First-principles data

Si: silicon with 1 C and 2 In added, and 2 Si removed, structure 34afb0 by PBEsol => ΔE vs. initial structure -1.80 eV